Calculated properties

* BaLaPuO6 (P-31c): r2SCAN+U E_f -2.97 eV atom⁻¹
* C18H10Cl2N2O2 (P-1): r2SCAN+rVV10 E_f -0.13 eV atom⁻¹
* Ba13 Bi11 O36 (P-1): r2SCAN DOS(E_F) 0.13 per eV per atom
* Cu1 S1 Sm1 Te1 (Pbca): r2SCAN E_f -1.40 eV atom⁻¹
* Ba1 Np1 S4 Tl1 (I4mm): r2SCAN+rVV10 mean Bader atomic volume of thallium 32.7 Å³, mean Bader atomic volume of barium 29.2 Å³, mean Bader atomic volume of neptunium 17.4 Å³, mean Bader atomic volume of sulfur 32.1 Å³
* CeZrSe4 (C2/m): r2SCAN+rVV10 calculated E_g^dir 0.78 eV
* Au7 La3 Si4 (C2/m): r2SCAN mean net atomic charge of La from Bader analysis 1.63 e, mean net atomic charge of Au from Bader analysis -0.76 e, mean net atomic charge of Si from Bader analysis 0.10 e
* C12H10O12Pb3 (C2/c): r2SCAN+rVV10 effective mass of electrons 2.90 m_0
* Al3 Ca3 Ni1 Sn2 (P-62m): r2SCAN K_0 61 GPa
* C18H12BrNO3 (P1): r2SCAN+rVV10 mean Bader atomic volume of carbon 10.6 Å³, mean Bader atomic volume of hydrogen 6.5 Å³, mean Bader atomic volume of oxygen 16.1 Å³, mean Bader atomic volume of nitrogen 7.0 Å³, mean Bader atomic volume of bromine 37.0 Å³
* F8 Li1 Na1 Y2 (Cmcm): r2SCAN effective mass of electrons 0.67 m_0
* Ti(H2PO4)(PO4) (P21/c): r2SCAN+rVV10 shifted to the HSE06 gap long-wavelength index of refraction 1.73, high-frequency dielectric constant ε_∞ 3.00, RI at 589 nm 1.77, long-wavelength birefringence 0.055, birefringence at 589 nm 0.063, Abbe number (ν_d) 28
* AlPSe3S (P1): r2SCAN+rVV10 elastic stiffness C24 0.9 GPa, elastic stiffness C25 -0.5 GPa, elastic stiffness C26 2.5 GPa, elastic stiffness C34 -1.7 GPa, elastic stiffness C35 2.4 GPa, elastic stiffness C36 -1.1 GPa
* SrLa2Au2 (P4/mbm): r2SCAN ρλ along the worst axis 20.2 ×10⁻¹⁶ Ω m²
* Br3 Cu1 K1 Li1 (C2/m): r2SCAN+rVV10 volume 28.5 Å3/atom
* Au1 Pd3 Sb6 Sn2 (R-3): r2SCAN (remark: metallic, and in good metals electrons carry most of the heat) Pugh's ductility index (B/G) 4.42, longitudinal speed of sound 3.63 km/s, v_t 1.51 km/s, v_m 1.71 km/s, T_D 177 K, minimum phonon thermal conductivity 0.45 W m⁻¹ K⁻¹
* Cu2 Ni4 Y3 (C2/m): r2SCAN volume-specific absorption cross-section σ_abs/V of a small sphere in H₂O (400–700 nm) 17 μm²/μm³, volume-specific absorption cross-section σ_abs/V of a small sphere in H₂O (700–1350 nm) 5.0 μm²/μm³
* Ag4 In2 Sr3 (C2/m): r2SCAN R at λ = 450 nm 65 %, R at λ = 550 nm 68 %, R at λ = 633 nm 64 %, R at λ = 650 nm 64 %
* Cu4 Ge2 Sc3 (P-62m): r2SCAN volume 15.8 Å3/atom
* BaBiCuTe3 (P21/m): r2SCAN+rVV10 Pugh's ductility index (B/G) 1.80, longitudinal speed of sound 3.06 km/s, v_t 1.73 km/s, v_m 1.92 km/s, T_D 178 K, minimum phonon thermal conductivity 0.35 W m⁻¹ K⁻¹
* Mg4NbPd5 (P4/mmm): r2SCAN elastic stiffness C11 201 GPa, elastic stiffness C12 66.0 GPa, elastic stiffness C13 99.0 GPa, elastic stiffness C33 149 GPa, elastic stiffness C44 75.3 GPa, elastic stiffness C66 47.2 GPa
* As4 Rh6 Yb1 (P-6m2): r2SCAN 5d-projected local density of states at the Fermi level per eV per ytterbium atom 0.20, 4f-projected local density of states at the Fermi level per eV per ytterbium atom 3.61, 4d-projected local density of states at the Fermi level per eV per rhodium atom 0.52, 4s-projected local density of states at the Fermi level per eV per arsenic atom 0.026, 4p-projected local density of states at the Fermi level per eV per arsenic atom 0.23
* Ni1 Pt1 Ru1 Ti1 (Pmmm): r2SCAN mean net atomic charge of Ti from Bader analysis 1.55 e, mean net atomic charge of Ni from Bader analysis -0.07 e, mean net atomic charge of Ru from Bader analysis -0.40 e, mean net atomic charge of Pt from Bader analysis -1.07 e
* LaCoRuP2 (I-4m2), 99Ru Mössbauer spectrum: r2SCAN Ru isomer shift δ (vs. Ru metal) -0.26 mm/s, quadrupole coupling eQV_zz at the Ru site 0.07 mm/s, V_zz at the Ru nucleus 0.91 ×10²¹ V/m², EFG asymmetry parameter η at the Ru site 0.00
* B2 Co5 Mg1 Sc2 (P4/mbm): r2SCAN free-carrier plasma frequency 2.20 eV, RMS Fermi velocity 2.32 ×10⁵ m/s, λ × ρ_0 25.1 ×10⁻¹⁶ Ω m², lowest Drude plasma frequency 1.73 eV, largest principal plasma frequency 2.92 eV, ρ_0λ along the best axis 14.1 ×10⁻¹⁶ Ω m²
* F11 La1 Zr2 (Ibam): r2SCAN K_0 85 GPa
* Tl2O3 (thallic oxide) (Ia-3): r2SCAN DOS(E_F) 0.048 per eV per atom
* K3InCr2Cl9 (P-3m1): r2SCAN+U+rVV10 mean Bader atomic volume of potassium 23.2 Å³, mean Bader atomic volume of indium 16.4 Å³, mean Bader atomic volume of chromium 11.0 Å³, mean Bader atomic volume of chlorine 30.7 Å³
* Al1 Ca1 Pd4 Sn2 (R-3m): r2SCAN shear modulus of elasticity 28.8 GPa, Young's modulus 76.7 GPa, Poisson's ratio σ 0.33, theoretical density 8.10 g/cm³, hydrostatic bulk modulus 58.3 GPa, A_U 1.4
* Ir3 Ti1 Y2 (P63/mmc): r2SCAN 4d-projected local density of states at the Fermi level per eV per yttrium atom 0.34, 3d-projected local density of states at the Fermi level per eV per titanium atom 0.75, 5d-projected local density of states at the Fermi level per eV per iridium atom 0.19
* Sc1 Sr1 Zn2 (P4/mmm): r2SCAN per-atom electron population of the occupied Sc(3d) states 2.2, mean energy of the filled scandium 3d states measured from the Fermi level -1.39 eV, per-atom electron population of the occupied Zn(3d) states 10, mean energy of the filled zinc 3d states measured from the Fermi level -7.18 eV
* Ag4 Sc1 Sn1 (P6/mmm): r2SCAN color coordinate L* 80, CIELAB red-green coordinate a* -2, yellowness (b*) 6, metric chroma C*_ab 6